With r2SCAN, we obtain for GaFe₃Ge₂ (space group P6/mmm) a mean Bader basin volume (Fe) of 11.7 Å³, a mean Bader basin volume (Ga) of 17.3 Å³ and a mean Bader basin volume (Ge) of 17.3 Å³.
Calculations on MgRuGe (space group I4mm) with r2SCAN yield a formation energy of -0.33 eV/atom.
With r2SCAN, we obtain for Nb₂Ta₂Ti (space group C2/m) a formation energy of 0.02 eV/atom.
Calculations on NpOBr₄ (space group I4/m) with HSE06 yield a calculated least direct gap of 1.82 eV.